First-principles data

At the r2SCAN+SOC level, Ag2CuAu9 (C2/m) shows an average DOS within approximately ±0.4 eV of the Fermi level of 0.269 states/eV per atom.
At the HSE06 level, NiCo6Ag (P4/mmm) (at 3 GPa) (remark: doubtful: the cell isn't fully relaxed) shows a calculated band gap of 0.0 eV.